## monoclinic In3YSb2Te6 [No. 8]
N12-SX results
directional harmonic mean hole mass ⟨1/m_h*⟩⁻¹: 0.783 m_0
ΔH_mix relative to InYTe2 (R3m) and InSbTe2 (R3m): 0.207 meV per atom

## tetragonal CdZn4O5 [No. 139]
DFT (PBEsol) results
lowest zone-center optical phonon frequency (negative if imaginary): 70.94 cm⁻¹

## PtPdSi [F-43m]
MS-PBEl results
computed bandgap energy: 0.0 eV

## orthorhombic Rb2K3AgO2Te [No. 25], +1% biaxial strain in the (100) plane
DD-RSH-CAM results
computed bandgap energy: 3.7 eV

## WC-type NbN
HSE06 hybrid DFT results
electronic DOS in a window of about ±0.2 eV centered on the Fermi energy: 0.032 states/eV per atom

## trigonal CsGaCdBr6 [No. 149]
DFT (PBEsol) results
computed bandgap energy: 2.5 eV

## cubic MgZrIrGa [No. 216]
HSE06 hybrid DFT results
computed bandgap energy: 1.4 eV

## hexagonal EuAuGe [No. 187]
DFT (PBEsol) results
mean magnitude of the group velocity on the Fermi surface: 1.542 10⁵ m/s
spin polarisation near the Fermi level: 80.09 %
largest on-site spin moment: 6.727 μ_B

## cubic Ti2AgGa [No. 225]
r2SCAN meta-GGA results
enthalpy of formation: -0.2 eV atom⁻¹

## tetragonal Pd5InGe [No. 123]
MACE-MPA-0 (machine-learned potential) results
mean atomic volume: 17 Å³ per atom

## tetragonal CaPb4Se4S [No. 87]
r2SCAN meta-GGA results
direction-averaged optical dielectric constant: 12.61
isotropically averaged refractive index n(λ → ∞): 3.550

## monoclinic Cu4SiGeSe6 [No. 8]
PET-OMat-S (machine-learned potential) results
mean atomic volume: 22 Å³ per atom